Calculations on Ca(NH3)2Cl2 in Imma with DFT-HSE06 yield a calculated least direct gap of 6.47 eV and a calculated band gap with spin-orbit coupling of 6.47 eV. Calculations on C14H15Cl2NS in P-1 with r2SCAN+rVV10 yield a hole mass (at 24° from the normal to the bc plane) of 8.0 m_e and a hole mass (at 9° from [101]) of 18 m_e. With r2SCAN+U+rVV10 shifted to the HSE06 gap, we obtain for CdFe2I6Cl2 in P-3 a calculated onset above band gap of 0.19 eV, an onset of direct absorption at 10 per μm of 2.40 eV, a direct absorption at 589 nm of 0.00 per μm and an efficiency of an ideal solar cell 0.5 μm thick by direct absorption of 15.5 %. Calculations on Hf2Cu3Au in P4mm with DFT-r2SCAN yield a nearest neighbours (Hf–Cu) of 2.65 Å, a nearest neighbours (Cu–Cu) of 2.66 Å and a nearest neighbours (Cu–Au) of 2.73 Å. With DFT-r2SCAN, we obtain for TiCrNi14 in P4/mmm a magnetisation of 0.28 T and a spin polarisation at Fermi level of -83 %. Calculations on γ-sodium borohydride with DFT-r2SCAN yield an electron density of states mass of 1.5 m_e, an effective density of conduction states at 300 K of 4.6e+19 per cm³, a distance to the next conduction band of 0.00 eV, a hole mass of 3.4 m_e, a hole density of states mass of 4.1 m_e and an effective density of valence states at 300 K of 2.1e+20 per cm³. With DFT-r2SCAN, we obtain for HfGe in Cmcm an electrons per atom (filled shells, Hf 5d) of 3.2, a band centre from the Fermi level (filled shells, Hf 5d) of -2.81 eV, an electrons per atom (filled shells, Ge 4s) of 1.2, a band centre from the Fermi level (filled shells, Ge 4s) of -9.90 eV, an electrons per atom (filled shells, Ge 4p) of 2.9 and a band centre from the Fermi level (filled shells, Ge 4p) of -4.09 eV. Calculations on Rb2NaGaI4 in P2/m with r2SCAN+rVV10 yield a mean Bader charge (Rb) of 0.81 e, a mean Bader charge (Na) of 0.88 e, a mean Bader charge (Ga) of 0.57 e and a mean Bader charge (I) of -0.77 e.